First-principles data

compound; space group; system; functional; remark; E_vac − E_VBM [eV]
Ca₂MnBr₆; -; sulfur substituting for bromine (next to 2 Ca and 1 Mn) in a sheet, 1 in 18; HSE06 hybrid DFT; -; 7.51
MgB₂C₂; Pnnm; (0 0 1) surface, 6.9 Å film; DFT (PBEsol); -; 5.03
Cd4ZnS5; Imm2; (100) surface, 8.1 Å film; HSE06 hybrid DFT; -; 6.63
PbSnSSe; R3m; (11-20) surface, 4.2 Å film; DFT-LDA; doubtful: the cells may differ in a second way, such as a distortion that only some of them made, so their differences needn't come from the stated change; 4.70
CaMgSbI; R-3m; sheet, 2 layers; HSE12+SOC; -; 5.49
Y₂SSe₂; Immm; (0 1 0) surface, 8.4 Å film; mBEEF; -; 5.80
orthorhombic BeSiN2; Pna21; (100) surface, 10.0 Å film; DFT (PBEsol); -; 5.80
scheelite LuNbO₄; -; (0 0 1) surface, 8.1 Å film; HSE06 hybrid DFT; -; 8.43
Na₄SnSe₄; P-42₁c; (0 0 1) surface, 10.9 Å film; DFT (PBEsol); -; 5.64
Cd₂ZnS₂Te; Imm2; (0 1 0) surface, 4.2 Å film; r2SCAN meta-GGA; -; 5.12
t-HfO₂; -; (1 0 1) surface, 5.8 Å film; r²SCAN+D3(BJ)-ATM; -; 6.89
Li2S; P63/mmc; (11-20) surface, 7.8 Å film; HSE06@PBE; -; 5.76